Calculated properties

| formula | symmetry | functional | theoretical density [g/cm³] | formation energy with respect to competing phases [meV/atom] | E_coh per atom [eV/atom] |
|---|---|---|---|---|---|
| Li3S2 | #14 | r2SCAN | 1.68 | 91 | 3.40 |